Simulation summary

Compound & Symmetry & Method & Remark & Result \\
\hline
Lu$_2$TeS & R$\bar{3}$m & SevenNet-l3i5 (machine-learned potential) & - & lowest ω$_{opt}$(Γ) (< 0 if imaginary) 83.61 cm^-1 \\
AuCu & I41/amd & HSE06 & without LO-TO splitting & top zone-centre optical mode 166 cm^-1 \\